DFT results

Task: estimate the r2SCAN+rVV10 result for the W (110)/1L-SnSe junction (remark: the sheet didn't stay whole).
Answer: spacing 2.154 Å

Q: What does r2SCAN+rVV10 give for Os(0001) on LiAlO2(100) (γ-LiAlO2 structure)?
A: The spacing is 2.08 Å.

Task: estimate the r2SCAN+rVV10 result for the Sr-terminated SrVO<sub>3</sub> (001) (cubic perovskite structure)/Au (111) interface.
Answer: spacing 3.03 Å

Q: What does r2SCAN+rVV10 give for a WSSe/MoO<sub>3</sub> heterobilayer (remark: unreliable, as it has next to no gap)?
A: The spacing is 2.963 Å.